Computed values

r²SCAN-D4//rev-vdW-DF2 run on solid W(C11H19N2)2(NtBu)O (C11H19N2 has SMILES CC(C)(C)c1cc(C(C)(C)C)[n-]n1), molecular crystal, SG P1̄, 2 f.u./primitive cell, hypothetical packing modeled on the Mo analog (remark: the same calculation in rev-vdW-DF2 missed its lab check on differences between like compounds) finished: static-lattice sublimation energy = 140.6 kJ mol⁻¹, estimated sublimation enthalpy ΔH_sub at 298 K (static ΔE_sub − 2RT) = 135.6 kJ mol⁻¹, DFT-D4 dispersion term in the electronic sublimation energy = 105.0 kJ mol⁻¹
PBE0-D4//rev-vdW-DF2 run on sublimation Li2(C11H25N2Si)2(s) → Li2(C11H25N2Si)2(g) (C11H25N2Si has SMILES CC(C)[N-][Si](C)(C)CN1CCCCC1), C2/c phase, molecular solid, 2 formula units in each primitive cell (remark: the same calculation in rev-vdW-DF2 missed its lab check on differences between like compounds) finished: static-lattice sublimation energy = 126.7 kJ mol⁻¹, estimated sublimation enthalpy ΔH_sub at 298 K (static ΔE_sub − 2RT) = 121.7 kJ mol⁻¹, DFT-D4 dispersion term in the electronic sublimation energy = 153.2 kJ mol⁻¹
r²SCAN-D4//rev-vdW-DF2 run on solid Pb(C12H20P)2 (C12H20P has SMILES CC(C)(C)c1ccc(C(C)(C)C)[p-]1), molecular solid, space group P21/c, 8 f.u. per primitive cell, ordered approximation to the disordered crystal (remark: the same calculation in rev-vdW-DF2 missed its lab check on differences between like compounds) finished: static-lattice sublimation energy = 122.5 kJ mol⁻¹, estimated sublimation enthalpy ΔH_sub at 298 K (static ΔE_sub − 2RT) = 117.5 kJ mol⁻¹, DFT-D4 dispersion term in the electronic sublimation energy = 92.8 kJ mol⁻¹
r²SCAN-D4//rev-vdW-DF2 run on solid Zr(C5H5)2(CH6B)Cl (CH6B has SMILES [BH3-]C), P21/c phase, molecular solid, 8 formula units in each primitive cell (remark: the same calculation in rev-vdW-DF2 missed its lab check on differences between like compounds) finished: static-lattice sublimation energy = 101.7 kJ mol⁻¹, estimated sublimation enthalpy ΔH_sub at 298 K (static ΔE_sub − 2RT) = 96.8 kJ mol⁻¹, DFT-D4 dispersion term in the electronic sublimation energy = 54.9 kJ mol⁻¹
r²SCAN-D4//rev-vdW-DF2 run on solid Cr(tBu-amd)2(C4H6N3) (C4H6N3 has SMILES Cc1n[n-]c(C)n1), molecular crystal, space group C2/c, 2 formula units per primitive cell (remark: the same calculation in rev-vdW-DF2 missed its lab check on differences between like compounds) finished: static-lattice sublimation energy = 130.6 kJ mol⁻¹, ΔH_sub(298 K) = 125.8 kJ mol⁻¹, DFT-D4 dispersion term in the electronic sublimation energy = 93.6 kJ mol⁻¹
r²SCAN+rVV10//rev-vdW-DF2 run on the sublimation Ti2(iPr-amd)2Cl6(s) → Ti2(iPr-amd)2Cl6(g), molecular crystal, space group P21/c, 2 formula units per primitive cell (remark: the same calculation in rev-vdW-DF2 missed its lab check on differences between like compounds) finished: static-lattice sublimation energy = 191.8 kJ mol⁻¹, ΔH_sub(298 K) = 188.8 kJ mol⁻¹
PBE0-D4//rev-vdW-DF2 run on solid Mn(C5H4I)(CO)3 (C5H4I has SMILES Ic1cc[cH-]c1), crystallizing as discrete molecules in P212121, with Z = 4 for the primitive cell (remark: the same calculation in rev-vdW-DF2 missed its lab check on differences between like compounds) finished: static-lattice sublimation energy = 89.4 kJ mol⁻¹, ΔH_sub(298 K) = 84.3 kJ mol⁻¹, DFT-D4 dispersion term in the electronic sublimation energy = 90.4 kJ mol⁻¹
r²SCAN+rVV10//rev-vdW-DF2 run on sublimation In2(C4H11OSi)2(CH2SiMe3)4(s) → In2(C4H11OSi)2(CH2SiMe3)4(g) (C4H11OSi has SMILES C[Si](C)(C)C[O-], CH2SiMe3 has SMILES C[Si](C)(C)[CH2-]), molecular crystal, SG P1̄, 2 f.u./primitive cell, hypothetical packing modeled on the Ga analog (remark: the same calculation in rev-vdW-DF2 missed its lab check on differences between like compounds) finished: static-lattice sublimation energy = 163.2 kJ mol⁻¹, ΔH_sub(298 K) = 159.5 kJ mol⁻¹
rev-vdW-DF2 run on solid Lu(hmds)(C10H9)2 (C10H9 has SMILES Cc1cc2cccc[c-]2c1), molecular crystal, SG P21/c, 4 f.u./primitive cell, hypothetical packing modeled on the Gd analog (remark: this method missed its lab check on differences between like compounds; this functional's sublimation energies depend on the pseudopotentials) finished: static-lattice sublimation energy = 149.1 kJ mol⁻¹, estimated sublimation enthalpy ΔH_sub at 298 K (static ΔE_sub − 2RT) = 144.2 kJ mol⁻¹, ΔE (crystal → unrelaxed gas-phase molecules) = 154.3 kJ mol⁻¹, ΔE_relax (isolated molecule, crystal geometry → optimized geometry) = -5.2 kJ mol⁻¹
r²SCAN-D4//rev-vdW-DF2 run on solid C19H46N3SbSi3 (SMILES CC(C)(C)[N]1[Sb]2[N](C(C)(C)C)[Si](C)(C)C([Si]1(C)C)[Si](C)(C)[N]2C(C)(C)C), P21/c phase, molecular solid, 4 formula units in each primitive cell (remark: the same calculation in rev-vdW-DF2 missed its lab check on differences between like compounds) finished: static-lattice sublimation energy = 122.6 kJ mol⁻¹, estimated sublimation enthalpy ΔH_sub at 298 K (static ΔE_sub − 2RT) = 117.7 kJ mol⁻¹, DFT-D4 dispersion term in the electronic sublimation energy = 90.7 kJ mol⁻¹
rev-vdW-DF2 run on the sublimation 1/2 La2(C5H4Me)4(OiPr)2(s) → LaC15H21O(g), molecular crystal, space group P21/c, 2 formula units per primitive cell, hypothetical packing copied from the Y analogue (remark: this method missed its lab check on differences between like compounds; this functional's sublimation energies depend on the pseudopotentials) finished: static-lattice sublimation energy = 194.7 kJ mol⁻¹, estimated sublimation enthalpy ΔH_sub at 298 K (static ΔE_sub − 2RT) = 189.8 kJ mol⁻¹
r²SCAN-D4//rev-vdW-DF2 run on solid Al(C8H11N2)2(Me) (C8H11N2 has SMILES CC(C)N=Cc1ccc[n-]1), molecular crystal, space group P21/c, 8 formula units per primitive cell (remark: the same calculation in rev-vdW-DF2 missed its lab check on differences between like compounds) finished: static-lattice sublimation energy = 127.2 kJ mol⁻¹, estimated sublimation enthalpy ΔH_sub at 298 K (static ΔE_sub − 2RT) = 122.2 kJ mol⁻¹, DFT-D4 dispersion term in the electronic sublimation energy = 79.2 kJ mol⁻¹
rev-vdW-DF2 run on solid La(C9H15O2)3(phen) (C9H15O2 has SMILES CC(C)C(=O)C=C([O-])C(C)C), molecular crystal, SG P21/c, 4 f.u./primitive cell, hypothetical packing modeled on the Dy analog (remark: this method missed its lab check on differences between like compounds; this functional's sublimation energies depend on the pseudopotentials) finished: static-lattice sublimation energy = 199.2 kJ mol⁻¹, estimated sublimation enthalpy ΔH_sub at 298 K (static ΔE_sub − 2RT) = 194.3 kJ mol⁻¹, ΔE (crystal → unrelaxed gas-phase molecules) = 223.0 kJ mol⁻¹, ΔE_relax (isolated molecule, crystal geometry → optimized geometry) = -23.8 kJ mol⁻¹
PBE0-D4//rev-vdW-DF2 run on sublimation 1/2 Hf2(C8H14NO2)2(OiPr)6(s) → HfC17H35NO5(g) (C8H14NO2 has SMILES COCCN=C(C)C=C(C)[O-]), P1̄ molecular crystal, 1 f.u. per primitive unit cell, hypothetical packing using the Zr analogue as template (remark: the same calculation in rev-vdW-DF2 missed its lab check on differences between like compounds) finished: static-lattice sublimation energy = 148.3 kJ mol⁻¹, ΔH_sub(298 K) = 142.7 kJ mol⁻¹